DFT results

With HSE06//r2SCAN+rVV10, we obtain for the removal of one surface atom as GeF4(g) on (100)-(2×1) Si0.5Ge0.5 with a single H on each dimer atom, after trading 3.3 H per nm² for F (1.23 nm² cell) (remark: not checked against measurements; an upper bound; one random arrangement of the alloy) an energy of removal at the most favourable site found, using surface ligands where any are needed of 9.02 eV. Calculations on the removal of one surface atom as SiBr2(g) on HBr-covered Si(100), 5.1 molecules/nm² adsorbed on the clean p(2×2) buckled-dimer reconstruction (1.18 nm² cell) with rev-vdW-DF2//r2SCAN+rVV10 (remark: not checked against measurements; a rebuilt layer, which a real surface needn't reach; an upper bound) yield an energy of removal at the most favourable site found, using surface ligands where any are needed of 3.10 eV. Calculations on the removal of one surface atom as CuBr2(g) on Br/Cu(110) with 2.8 Br atoms nm⁻² adsorbed on the originally clean surface (0.72 nm² cell) with r2SCAN+rVV10 (remark: not checked against measurements; an upper bound) yield an energy of removal at the most favourable site found, using surface ligands where any are needed of 5.16 eV. With r2SCAN+rVV10, we obtain for the removal of one surface atom as HfBr4(g) on (-111) surface of monoclinic HfO2, bare at first, then loaded with 5.3 HBr per nm² (1.31 nm² cell) (remark: not checked against measurements; a rebuilt layer, which a real surface needn't reach; an upper bound) an energy of removal at the most favourable site found, using surface ligands where any are needed of 5.82 eV. With rev-vdW-DF2//r2SCAN+rVV10, we obtain for the removal of one surface atom as AlO(g) on O/Al(110) with 8.9 O atoms nm⁻² adsorbed on the originally clean surface (0.90 nm² cell) (remark: not checked against measurements; a rebuilt layer, which a real surface needn't reach; an upper bound) an energy of removal at the most favourable site found, using surface ligands where any are needed of 5.55 eV.